compound	symmetry	case	theory	remark	result
a-InGaZnO (In:Ga:Zn = 1:1:2)	-	O atom (neighbours Zn at 1.89 Å (which has 4 O), Zn at 2.04 Å (5 O), Zn at 2.09 Å (4 O), Zn at 2.10 Å (4 O)), defect-free, quenched sample 6, 1 eV broadening, energy scale calibrated to ZnO's measured peak	r2SCAN with a full core hole	not checked against measurements; a learned potential made the glass	maximum cross section σ_max of the sole O K-edge absorption peak 1.28 Mb
a single Co adatom on two layers of pseudomorphic Rh on Cu(111)	-	-	transition-state theory on RPBE with r2SCAN+rVV10's prefactor	not checked against measurements; probably depends on the cell's size; the added element's arrangement is assumed; only a scale, as the barrier is under 3 kT	site-to-site jump frequency per path along the second-easiest direction at 400 °C 2.3e+11 s⁻¹
a-InGaZnO4 at a low density of 4.75 g/cm³	-	Zn atom (bonded to 4 O; 3.16 Å from the defect) at an O vacancy with one H 4.1 Å away (charge +1; as H on metal; the missing O was bonded to 2 Ga and 1 Zn; the metals nearest to the vacant site are Zn at 2.0 Å, Ga at 2.5 Å, Ga at 3.3 Å, In at 3.6 Å and In at 3.7 Å)	r2SCAN	such values missed their lab check; a learned potential made the glass; includes a lasting rearrangement of the glass; the sign means little, as η is near 1	QCC C_Q for Zn-67 -15.5 MHz; EFG asymmetry parameter η 0.93
H2O2(ads) → 2 OH(ads) on Mo(110) with 8.9 preadsorbed Cl atoms per nm²	-	1.12 nm² cell	harmonic transition-state theory on optB88-vdW//rev-vdW-DF2	the same calculation in rev-vdW-DF2 missed its lab check on clean surfaces' barriers; an adsorbed state may be short-lived; only a state on top of the layer, and a chemisorbed one may have been missed; the barrier may be too high, as the path starts above the reactants' lowest state; the layer rearranges into a higher form than its reference, and a lower one may exist; the saddle is mainly another motion than the bond's breaking	200 °C forward rate constant, log10(k/s⁻¹) 0.8; 300 °C forward rate constant, log10(k/s⁻¹) 2.6; 400 °C forward rate constant, log10(k/s⁻¹) 3.8
aqueous reaction in which a water molecule, assisted by NH3, cleaves the Si-H bond of SiF3-H	-	3 further explicit waters, etchant at 1 mol/L, associative path	B3LYP-D4/C-PCM	this method missed its lab check	free-energy increase ΔG at 25 °C between the two states identified by ωB97M-V as setting the barrier 95.7 kJ mol⁻¹
L1₂ Al3Sc Σ11 (113)[1-10] symmetric tilt grain boundary with Ti replacing Al	-	0.9 solute atoms per nm²	LDA	the functionals differ on the solute's moment	magnetic moment of the Ti solute 0.00 μ_B
H2O2(ad) → OOH(ad) + H(ad) on EtCp/Rh(111) (EtCp precoverage 1.9 × 10¹⁴ cm⁻²)	-	1.57 nm² cell	RPBE//rev-vdW-DF2	a reactant or product has no intact minimum	activation energy (Ea) relative to the adsorbed reactant state 0.72 eV
rutile SnO2	P42/mnm	Mg_{Sn}, net spin 2 μB at charge 0 and 1 μB at charge -1	HISS	from an extrapolated curve; such barriers missed their lab check, and real ones can be far lower	classical barrier to hole trapping by the defect in charge state -1, from configuration-coordinate curves 0.01 eV
the gas-phase ligand exchange Ti(CH3)Cl3 + SiH2Cl2 → TiH(CH3)Cl2 + SiHCl3	-	-	ωB97X-D3(BJ)	-	length of the first reactant's titanium–chlorine bond undergoing reaction 2.17 angstrom; BO_Mayer(Ti–Cl) of the reacting bond in reactant 1 1.15; Ti partial charge in the first reactant (Hirshfeld scheme) 0.45 e; R_Si–H (reacting bond in reactant 2) 1.47 angstrom; Si-H Mayer BO (reacting bond, reactant 2) 0.94; silicon partial charge in reactant 2 (Hirshfeld scheme) 0.35 e
a-InGaZnO (In:Ga:Zn = 1:1:4)	-	O atom (of a hydroxyl; neighbours Zn at 1.99 Å (which has 4 O), Ga at 2.01 Å (4 O), Zn at 2.25 Å (4 O); H at 0.992 Å; 0.99 Å from the defect) at interstitial H (charge +1; as a hydroxyl; nearest metals Zn at 2.4 Å, Ga at 2.4 Å, Zn at 2.6 Å, In at 2.7 Å and Ga at 3.3 Å)	r2SCAN with half a core hole	such values missed their lab check; a learned potential made the glass; includes a lasting rearrangement of the glass	O K-edge XANES onset shift (same atom, with defect minus without) 1.98 eV; ΔE_centroid (O K-edge XAS, relative to the same atom without the defect) 1.08 eV
hydroxylated α-cristobalite SiO2(101) (single silanols, 4.9 OH/nm²)	-	band of the bend of OH bonded to Si (the higher in wavenumber of 2 such; one mode per cell) at the reacting site after the step O-Ru(EtCp)* + N2H4 → O-Ru(NHNH2)* + EtCpH (earlier: Ru(EtCp)(dmpd) binds at O-H and loses dmpd as Hdmpd; dmpd = 2,4-dimethylpentadienyl), 1.6 nm² cell	r2SCAN+rVV10	not checked against measurements; the product may have lower forms	out-of-plane IR intensity per cell 15 km/mol
hexagonal GaN	-	V_{Ga}–Be_{Ga}, net spin 2 μB at charge 0 and 3 μB at charge -1	r2SCAN	the same atoms are lower as another defect; may be a broken-symmetry spin state; the spin is unsure; such values missed their lab check	PL band width W(0 K) for electron capture by the 0 state 0.32 eV